r2SCAN meta-GGA run on tantalum(V) nitride in Cmcm, substitutional lanthanum on the tantalum site (La_Ta), on the 8f site with 6 N neighbours at a mean 2.09 Å finished: shortest La–N separation, defect charge +4 = 2.16 Å, displacement of La from the lattice site in charge state +4 = 1.70 Å, shortest La–N separation, defect charge 0 = 2.33 Å, displacement of La from the lattice site in charge state 0 = 0.55 Å, shortest La–N separation, defect charge -2 = 2.18 Å, displacement of La from the lattice site in charge state -2 = 0.29 Å